Calculated properties

DFT-PBEsol gives neutral P on the Ga site (P_Ga) in AlGa3P4 (space group P-43m) (32-atom supercell, elemental reference states) a formation energy of 2.67 eV.

HSE06@PBE predicts that the (1 1 1) facet of cubic diamond (carbon) (H-terminated 14.4 Å slab) has an ionization energy of 4.03 eV.

DFT (r2SCAN) predicts that Hf9Si9C16P2 (space group Cm) (middle pair) has a computed widest gap near the Fermi level of 0.235 eV and a computed gap between filled and empty levels of 0.173 eV.

HSE06@PBE predicts that the (001) surface of NaSbO2 (space group C2/c) (8.7 Å film) has an electron affinity of 2.47 eV.

DFT (r2SCAN) predicts that a sheet of WSeTe (space group P63mc) (1 layer) (remark: doubtful) has an ionization energy of 5.50 eV.

DFT-PBEsol gives the (1 0 0) facet of rutile vanadium dioxide (space group P42/mnm) (film thickness 4.6 Å) (remark: doubtful: it includes the strain energy of another functional's geometry) a surface energy of 0.94 J/m².

optB88-vdW predicts that a neutral Ga vacancy (V_Ga) in InGaNAs (space group R3m) (28-atom supercell, elemental reference states) (remark: doubtful: it includes the strain energy of another functional's geometry) has a formation energy of 1.67 eV.

DFT-PBEsol gives the (1 0 0) facet of Re2SiGe (space group P21) (film thickness 14.5 Å) a density of states within about 0.2 eV of the Fermi level of 0.667 states/eV per atom.